Computed values

compound & space group & method & width of the hyperbolic frequency range [eV] & absorptive part ε$_{2}$ of the interband dielectric function averaged from 800 to 2500 nm \\
\hline
L11 PtAg & R$\bar{3}$m & DFT-r2SCAN & 0.00 & 24 \\
YZrCu & Cmcm & DFT-r2SCAN & 0.00 & 44 \\
Pt$_{2}$Cu$_{3}$Zn$_{8}$ & C2/m & DFT-r2SCAN & 0.00 & 53 \\
Mg$_{2}$RhBi & P4/mmm & DFT-r2SCAN & 0.00 & 28 \\
TiNb11 & Cmmm & DFT-r2SCAN & 0.00 & 27 \\
NiCu$_{3}$ & I4/mmm & DFT-r2SCAN & 0.00 & 30 \\
Y6Pd5Au & Immm & DFT-r2SCAN & 0.00 & 7.0 \\
Ni$_{2}$IrTe$_{6}$ & C2/m & r2SCAN+rVV10 & 0.00 & 42 \\